Calculated properties

| Compound | Case | Theory | Remark | O K-edge XANES onset shift (same atom, with defect minus without) [eV] | O K-edge NEXAFS centroid shift referenced to the same atom without the defect [eV] |
|---|---|---|---|---|---|
| amorphous InGaZnO₄ generated with a cooling rate of 270 K/ps | O atom (of a hydroxyl; neighbours Ga at 1.93 Å (which has 4 O), Ga at 2.05 Å (5 O), In at 2.57 Å (5 O); H at 0.982 Å; 0.98 Å from the defect) at interstitial H (charge +1; as a hydroxyl; nearest metals Ga at 2.3 Å, Ga at 2.5 Å, In at 3.2 Å, Ga at 3.4 Å and In at 3.5 Å) | r²SCAN with half a core hole | such values missed their lab check; a learned potential made the glass; includes a lasting rearrangement of the glass | 1.72 | 1.07 |